Formula; Case; Functional; Remark; s-projected atomic spin population (PAW sphere) [electrons]; p-orbital spin population in the atom's PAW sphere [electrons]; Local d spin magnetization in the PAW sphere [electrons]
low-density amorphous InGaZnO4 (5.53 g/cm³); "In atom (neighbours O at 2.06, 2.08, 2.12, 2.21, 2.34 and 2.44 Å; nearest metal Ga at 3.06 Å; 2.89 Å from the defect) at interstitial H (charge 0; as H on metal; nearest metals Zn at 1.8 Å, In at 2.4 Å, Zn at 2.5 Å, In at 2.9 Å and Ga at 3.2 Å)"; LAK on r²SCAN geometries; "a learned potential made the glass; this form is never the stable one in HSE06"; -0.001; -0.001; 0.000